Calculated properties

At the MACE-MPA-0 (machine-learned potential) level, ordered Cs₀.₅K₀.₅H (space group R3m) shows a heat of formation of -0.21 eV per atom.
At the r2SCAN meta-GGA level, AgZr₅ (space group P4/mmm) shows a DOS within ~0.2 eV of E_F of 1.052 states/eV per atom, a direction-averaged Drude plasma frequency of 3.739 eV, a basal-plane Drude plasma energy ħω_p of 4.139 eV, a free-carrier plasma energy in the c direction of 2.770 eV, a bulk resistivity × MFP, directional mean of 12.84 10⁻¹⁶ Ω m² and a basal-plane resistivity scaling figure of merit (ρ_0λ) of 10.25 10⁻¹⁶ Ω m².
At the GGA-PBEsol level, BiSbNb₂O₈ (space group Cm) (remark: doubtful: the cell and its end members may not have kept one structure) shows an enthalpy of mixing ΔH_mix from the Cmc21 end members BiNbO₄ and SbNbO₄ of 6.565 meV/atom.
According to PET-OMAD-S (machine-learned potential), InBaP (space group P3m1) has a mean atomic volume of 29.9 Å³ per atom.
According to DFT-LDA, LiBSiS₄ (space group I-4) has a heat of formation of -0.85 eV per atom.
According to GGA-PBEsol, HgPbSnO₂Cl₂ (space group Cm) (remark: without LO-TO splitting) has a highest-frequency Γ mode without LO–TO splitting of 529 1/cm.
At the EAM (force field) level, CuPtCo (space group P4/nmm) shows a K_0 of 174 GPa.
According to rVV10, HfSSe (space group P3m1) (-1.6% (0001) biaxial strain) has a strain energy E_s of 5.834 meV/atom and a ⟨σ_∥⟩ (tension positive) of -2.475 GPa.
According to r2SCAN meta-GGA, GeC (space group P-6m2) (-3% (0001) biaxial strain) (remark: without LO-TO splitting) has a highest-frequency Γ mode without LO–TO splitting of 942 1/cm.
At the GGA-PBEsol level, GeSi3O8 (space group Pmmm) shows a G_VRH of 186.8 GPa, an E_VRH of 457.8 GPa, a VRH Poisson's ratio of 0.225, a longitudinal wave velocity of the polycrystalline aggregate of 10.50 km/s and a shear sound speed (polycrystalline) of 6.253 km/s.
At the GGA-PBEsol level, ScLu₃S₈ (space group P1) (in the unit cell of YLu₃S₈) shows a static relative permittivity of 13.4.
According to HSE06 hybrid DFT, PbSc₂Sb (space group R-3m) has an elastic-constant Debye temperature T_D of 216.6 K.
At the r2SCAN meta-GGA level, Ca₂SrAs₂ (space group P-3m1) shows an effective mass of electrons of 0.71 m0.
At the WC level, Ga₂La₃ (space group I4/mmm) (-3% (001) biaxial strain) shows a mean atomic volume of 27.4 Å³ per atom.
At the GGA-PBEsol level, Pb₂TeCl₂ (space group P-3m1) shows an effective mass of electrons of 0.28 m0.
At the r2SCAN meta-GGA level, PbB₂ZrSO₅ (space group P1) shows an effective mass of electrons of 1.47 m0.